First-principles data

HBr-treated Al2O3(1-102) (alpha phase, bare before treatment, 8.2 molecules adsorbed per nm²), removal of one surface atom as AlBr3(g), 1.22 nm² surface cell by rev-vdW-DF2//r2SCAN+rVV10 (remark: not checked against measurements; a rebuilt layer, which a real surface needn't reach; an upper bound) -> minimum removal energy over the sites sampled, any ligands coming from the surface 1.45 eV
initially clean, unterminated 4H-SiC(11-20) after adsorbing 3.7 nm⁻² of I, removal of one surface atom as SiI(g), 1.07 nm² surface cell by r2SCAN+rVV10 (remark: not checked against measurements; an upper bound) -> minimum removal energy over the sites sampled, any ligands coming from the surface 8.71 eV